[r2SCAN on HSE06 geometries] rutile TiO2 [P42/mnm], Ru on Ti's site, charge +3, spin 1/2, about Cs symmetry, nucleus: Ti with 6 O at 1.88 to 2.14 Å, 3.68 Å from the atom with the most spin, mean of 4 alike (remark: not checked against measurements; the sign means little, as η is near 1): ⁴⁷Ti QCC = 24.0 MHz
[RPBE] NH2/RuO2(110) adsorption system with a bare substrate, intact molecule, surface coverage 0.85 nm^-2 (remark: the same calculation in r2SCAN+rVV10 missed its lab check; the slab's magnetism is unchecked): ΔE_ads (negative means binding) = -2.14 eV